DFT results

| Compound | Case | Functional | Remark | Result |
|---|---|---|---|---|
| α-cristobalite SiO2(101) surface with 4.9 single silanol groups/nm² | reaction O-GaMe2* + AcOH → O-GaMe(OAc)* + CH4 (co-reactant's ligand exchange; following O-H* + GaMe3 → O-GaMe2* + CH4; the grafted Ga is bonded to one O and one OH of the surface), A_cell = 1.63 nm² | HSE06-D3(BJ)//r2SCAN+rVV10 | - | calculated gap of the thin slab with its surface states (before the step) 6.05 eV; highest occupied level of the slab (before the step, relative to vacuum) -7.37 eV; lowest unoccupied level of the slab (before the step, relative to vacuum) -1.32 eV; calculated gap of the thin slab with its surface states (at the transition state) 6.76 eV; calculated gap of the thin slab with its surface states (after the step, with any gaseous product gone) 7.13 eV; highest occupied level of the slab (after the step, with any gaseous product gone, relative to vacuum) -8.16 eV |
| Si(100)-(2×1):F with one F per dimer atom | etch step (*Si)2(*SiF)SiF → the surface without it + SiF2(g) (SiF2 leaving, with its neighbour's F; doped with P; P in place of a subsurface Si, two bonds from the site), A_cell = 1.18 nm² | r2SCAN+rVV10 | a state is metallic, and so sensitive to the k-mesh; its k-points omit Γ, so the gap may be too wide | calculated gap of the thin slab with its surface states (before the step) 0.00 eV |
| amorphous Si3N4 slab bearing 4.3 NH2 and 4.3 NH per square nanometer of surface | etch step (*N)2SiF2 + HF(g) + HF(g) → (*N)SiF3 + *NH + HF(g) (HF breaking the Si-N back bond, with a second HF as the proton's relay; once the site has reacted with 1 HF; the site also has a dative bond to *NH), at the Si that starts bonded to F at 1.64, F at 1.68, N at 1.86, N at 1.96 and N at 1.96 Å, whose 1.86 Å bond breaks, 1.16 nm² cell | HSE06-D3(BJ)//r2SCAN+rVV10 | one patch of a glass that a learned potential made; one site of one small amorphous model; the surface is metastable, as it has a lower form | calculated gap of the thin slab with its surface states (before the step) 4.63 eV; highest occupied level of the slab (before the step, relative to vacuum) -5.87 eV; lowest unoccupied level of the slab (before the step, relative to vacuum) -1.24 eV |